Calculated properties

Compound	Symmetry	System	Theory	Remark	Surface formation energy [J/m²]
chalcopyrite MgSnAs2(101) surface	I-42d	-	r2SCAN+rVV10	-	0.83
TiSi2C3(11-26) surface	R3m	-	r2SCAN	may be polar	2.58
WReSi2	P-6m2	(20-23) surface	r2SCAN	-	2.53
AgGa3(110) surface	Pm-3m	-	r2SCAN	-	0.40
CuAl5O8(100) surface	F-43m	-	r2SCAN	-	1.00
ZnBeSiO4(01-12) surface	R3	-	r2SCAN	-	1.49
CaCu2Sn2Te4(310) surface	I-4m2	-	r2SCAN+rVV10	-	0.45
MgCd2S3(100) surface	Cmc2_1	-	r2SCAN	-	0.45
Ag2Ge2Sb2Se5S(001) surface	Pc	-	r2SCAN	-	0.26
Sc3Pt2AuSnSb2(10-14) surface	P3m1	-	r2SCAN	may be polar	1.37
Cu3Ta7O19(010) surface	P2_1/m	-	r2SCAN+U	-	1.25
Ba2CuNSe(201) surface	P4/mmm	-	r2SCAN	-	0.35
LiLa3Y3Al3Se14(10-10) surface	P3	-	r2SCAN+rVV10	-	0.68
Li3Pd(111) surface	Fm-3m	-	r2SCAN	-	0.70
calcium magnesium silicide(112) surface	Pnma	-	r2SCAN	-	0.95
SrRhSi3(100) surface	I4mm	-	r2SCAN	-	1.00
Nb3GaC(130) surface	Cmcm	-	r2SCAN	-	2.18
bazirite (barium zirconium silicate)	-	(10-10) surface	r2SCAN	may be polar	1.62
(C2H6)(CH4)(HCl)2(PBrF2)	P1	(-111) surface	r2SCAN+rVV10	-	0.08
ZnBe4Te5(11-20) surface	R3m	-	r2SCAN+rVV10	-	0.51
NbMoZn4Ga2(112) surface	P4/mmm	-	r2SCAN	-	1.35
CoPd2Be15(02-21) surface	P3m1	no spin	r2SCAN	-	2.43
FeAl2N3(103) surface	I-4m2	-	r2SCAN	may be polar	2.59
Ca3MgGeN4	Pnna	(001) surface	r2SCAN	-	0.95